First-principles data

Crystal & Space group & Case & measured & Method & Remark & Result \\
\hline
chalcopyrite silver indium telluride & - & uniaxial [110] strain of +0.75% & unstrained AgInTe2 (I-42d): smallest direct gap = 1.12 eV (300 K, absorption) & hybrid DFT (HSE06) & - & calculated smallest direct gap 0.972 eV; energy relative to the unstrained cell 0.236 meV/atom; uniaxial stress, positive in tension 0.298 GPa \\
rhombohedral Zn$_{2}$AgCa & R3m & - & - & PET-MAD-S 1.6 (machine-learned potential) & without LO-TO splitting & top optical phonon 194 cm-1 \\